perovskite lanthanum titanium trioxide (Pnma, orthorhombic), (001) biaxial strain, ε_∥ = +1.5%, ε_⊥ = 0 by PET-OMat-S (machine-learned potential) → E_strained − E_unstrained 6.085 meV/atom, ⟨σ_∥⟩ (tension positive) 5.012 GPa
Ba2OS (R-3m, rhombohedral), (0001) biaxial strain, ε_∥ = +2%, ε_⊥ = 0 by PET-OMat-S (machine-learned potential) → E_strained − E_unstrained 7.548 meV/atom, ⟨σ_∥⟩ (tension positive) 2.138 GPa
ordered Mg0.25Cd0.25Zn0.5O (Pm, monoclinic), -1% uniaxial strain parallel to [001] by MACE-MPA-0 (machine-learned potential) → E_strained − E_unstrained 0.395 meV/atom, uniaxial normal stress (compression negative) -0.937 GPa
2H-copper indium oxide, +3% uniaxial strain parallel to [0001] by PBE → E_strained − E_unstrained 8.710 meV/atom, uniaxial normal stress (compression negative) 6.551 GPa
InGaAlN3 (Cm), +3% biaxial strain in the (001) plane, other dimensions held by PET-OMat-S+D3(BJ) (machine-learned potential) → E_strained − E_unstrained 24.51 meV/atom, ⟨σ_∥⟩ (tension positive) 9.889 GPa
InP (indium phosphide), -3% equibiaxial strain in (001) by GFN1-xTB (tight binding) → E_strained − E_unstrained 12.14 meV/atom, ⟨σ_∥⟩ (tension positive) -2.471 GPa
HgVLu (Fmm2, orthorhombic), -3% equibiaxial strain in (010) by PBEsol (remark: doubtful) → E_strained − E_unstrained 25.46 meV/atom
WMoS2Se2 (Pm), -0.5% biaxial strain in the (001) plane by PET-OMat-S+D3(BJ) (machine-learned potential) → E_strained − E_unstrained 0.675 meV/atom, ⟨σ_∥⟩ (tension positive) -1.171 GPa
ice VIII (water) (I4_1/amd, tetragonal), -0.5% equibiaxial strain in (001) by CHGNet 0.3.0+D3(BJ) (machine-learned potential) → E_strained − E_unstrained 0.069 meV/atom, ⟨σ_∥⟩ (tension positive) -0.343 GPa
Cu2OSe (P-4m2, tetragonal), -1.6% equibiaxial strain in (001) by PET-OMat-S (machine-learned potential) → E_strained − E_unstrained 2.000 meV/atom, ⟨σ_∥⟩ (tension positive) -1.290 GPa
SnSi3Ge4 (Amm2), -3% biaxial strain in the (001) plane by GFN1-xTB (tight binding) → E_strained − E_unstrained 14.41 meV/atom, ⟨σ_∥⟩ (tension positive) -3.256 GPa
ordered Sn0.75Si0.25C (P-43m, cubic), (001) biaxial strain, ε_∥ = +2.4%, ε_⊥ = 0 by optB86b-vdW → E_strained − E_unstrained 16.82 meV/atom, ⟨σ_∥⟩ (tension positive) 7.331 GPa
ordered Hf0.4Zr0.2Ti0.4N (Imm2, orthorhombic), -1.6% equibiaxial strain in (100) by MACE-MPA-0 (machine-learned potential) → E_strained − E_unstrained 8.564 meV/atom, ⟨σ_∥⟩ (tension positive) -7.922 GPa
cubic boron nitride, -2.4% uniaxial strain parallel to [110] by r2SCAN → E_strained − E_unstrained 10.39 meV/atom, uniaxial normal stress (compression negative) -24.13 GPa
Si2CN4 (Aea2, orthorhombic), (001) biaxial strain, ε_∥ = +3.6%, ε_⊥ = 0 by MACE-MPA-0 (machine-learned potential) → E_strained − E_unstrained 47.22 meV/atom, ⟨σ_∥⟩ (tension positive) 14.19 GPa
BaPbO3 (barium metaplumbate) (Imma, orthorhombic), +0.5% uniaxial strain parallel to [100] by r2SCAN → E_strained − E_unstrained 0.137 meV/atom, uniaxial normal stress (compression negative) 0.807 GPa